First-principles data

cleavage of the Si-N bond in Si(NHSiH₃)₂F-NHSiH₃ (Si3N4 cluster model) by aqueous F⁻ in the presence of NH₄⁺, 3 further explicit waters, etchant at 1 mol/L, its parts already together, associative path by LC-ωPBE-D3(BJ)/SMD//B3LYP-D4 (remark: this method missed its lab check) -> Gibbs free energy of the product complex relative to the separated reactants at 25 °C -15.0 kJ/mol
acetylacetone (enol) adsorbed on 4H-SiC(0001), with one OH on each top Si atom, coverage 1.02 per nm², intact by ωB97M-V//r2SCAN+rVV10 (remark: not checked against measurements; an idealized termination) -> adsorption energy (negative if bound) -0.69 eV